First-principles data

1. TaOsSb, (110) film, about 13 Å thick (on the ordered crystal's own axes), with As for the outermost Sb: r2SCAN meta-GGA work function 4.2 eV
2. cubic perovskite SrFeO3 [Pm-3m], neutral Sr vacancy, 35-atom cell, from the pure elements: HSE06 hybrid DFT (remark: doubtful: it includes the strain energy of another functional's geometry) formation energy 9.6 eV
3. VCr3 [Cmcm, no. 63]: r2SCAN+rVV10 density of states within about 0.4 eV of the Fermi level 0.576 states/eV per atom
4. BaAl2S4 [I422], (100) surface, 3.8 Å film: r2SCAN meta-GGA surface energy 0.3 J/m²
5. Co3In2O8 [C2/m], neutral Co vacancy (site 2 of 2), 26-atom cell: HSE06 hybrid DFT density of states within about 0.4 eV of the Fermi level 0.005 states/eV per atom, net spin moment of the cell 5 μB, largest spin moment on one atom 0.931 μB
6. Ni2AgSn4 [R-3m, no. 166]: r2SCAN meta-GGA density of states within about 0.4 eV of the Fermi level 0.347 states/eV per atom
7. lithium hexachloroiridate(IV) [R-3, no. 148], S replacing Cl, 4.17% S: r2SCAN+rVV10 (remark: doubtful) density of states within about 0.4 eV of the Fermi level 0.367 states/eV per atom, spin polarisation near the Fermi level -51.58 %, net spin moment of the cell 1 μB, largest spin moment on one atom 0.646 μB
8. Sn4OF6(0 1 0) surface [P2_12_12_1, no. 19], 10.7 Å film: DFT (PBEsol) computed smallest direct gap 3.356 eV